Calculated properties

the dissociation of rearranged CHFBrI⁺ into CHBrI and F⁺ in the gas phase was studied in ωB97M-V//ωB97X-D3(BJ) (remark: not checked against measurements), where its reaction energy for dissociation at 0 K equals 12.31 eV. Within harmonic transition-state theory on rev-vdW-DF2, the surface reaction CCHCC_ads → CHC_ads + C2_ads at the Al/Ir-terminated (110) surface of IrAl (remark: this method missed its lab check on barriers) is found to have a lg(k_fwd/s⁻¹) at 200 °C of 0.9, a lg(k_fwd/s⁻¹) at 300 °C of 3.0, a lg(k_fwd/s⁻¹) at 400 °C of 4.4 and a log10(k_rev/s⁻¹) at 300 °C, per site at unit coverages of 1.8. Within RPBE on r2SCAN geometries, interstitial Ag in Ta2N [P-31m] (remark: not checked against measurements) is found to have a solution energy of Ag relative to bulk Ag of 7.72 eV. an interstitial H2O (molecular or as 2 OH) in a-In-Ga-Zn-O with In:Ga:Zn = 1:3:6 (mean of void-adjacent sites) was studied in r²SCAN (remark: a learned potential made the glass; not checked against measurements, and a related check on crystals missed), where its energy of two hydroxyls relative to the intact molecule equals -0.44 eV.